Q: What does transition-state theory on r2SCAN+rVV10 give for MoF6 adsorbed on bare copper(100) (1.01 nm² supercell, gas pressure 10 Pa)?
A: The log10 of the equilibrium fractional coverage by the intact molecule, ignoring reactions (250 °C) is 0.0.

Q: What does transition-state theory on HSE06-D3(BJ)//r2SCAN+rVV10 give for MoO2Cl2 adsorbed on a full inhibitor layer of iodoethane (bound by EtI + H* → C2H5* + HI; 4.5 per nm²) on amorphous Al2O3 surface with an OH density of 7.2 nm⁻² (1.11 nm² supercell, gas pressure 10 Pa) (remark: not checked against measurements; one patch of a glass that a learned potential made; the slab has a lower form; with estimated vibrations)?
A: The log10 of the equilibrium fractional coverage by the intact molecule, ignoring reactions (400 °C) is -6.1.